Simulation summary

hybrid DFT (HSE06) run on YLa4Se5 [I4/m, #87], (001) surface plane, 11.9 Å slab finished: work function = 2.35 eV
r²SCAN+D3(BJ)-ATM run on CuHf6Te2 [P-62m, #189] finished: density of states within about 0.2 eV of the Fermi level = 0.415 states/eV per atom
PET-OMat-S (machine-learned potential) run on Pb4SrSe4S [Immm, #71] finished: volume = 29.7 Å³ per atom
DFT-PBEsol run on RuMg3 [I4/mmm, #139], neutral Mg vacancy (site 3 of 3), 32-site supercell finished: density of states within about 0.4 eV of the Fermi level = 0.576 states/eV per atom
DFT (LDA) run on Al3Ga2AsSb4 [Cm, #8], (010) surface plane, 8.6 Å slab (remark: doubtful: it includes the strain energy of another functional's geometry) finished: surface energy = 0.69 J/m²
DFT (LDA) run on D022 vanadium trialuminide, Zr dopant on an Al site (site 2 of 2), Zr doping level: 3.7% finished: density of states within about 0.4 eV of the Fermi level = 0.427 states/eV per atom
hybrid DFT (HSE06) run on Pd3Rb2S4 [Fddd, #70], (010) surface plane, 8.0 Å slab (remark: doubtful) finished: work function = 4.62 eV
AM05 run on Zn8Ti3Hf [P3m1, #156], neutral Zn vacancy (site 3 of 4), 36-site supercell finished: density of states within about 0.4 eV of the Fermi level = 0.870 states/eV per atom, spin polarisation near the Fermi level = -1.59 %, net spin moment of the cell = 11.4 μB, largest spin moment on one atom = 1.069 μB